Calculated properties

* Ba2CuIO6 (space group I4/mmm, tetragonal): DFT (r2SCAN) interband imaginary permittivity ε″ at 3 eV 0.81, interband imaginary permittivity ε″ at 5 eV 1.8
* Ag2Au5Zn5 (space group C2/m): DFT (r2SCAN) interband imaginary permittivity ε″ at 0.5 eV 119, interband imaginary permittivity ε″ at 0.75 eV 56, interband imaginary permittivity ε″ at 1 eV 29, interband imaginary permittivity ε″ at 1.25 eV 15, interband imaginary permittivity ε″ at 1.5 eV 10, interband imaginary permittivity ε″ at 2 eV 11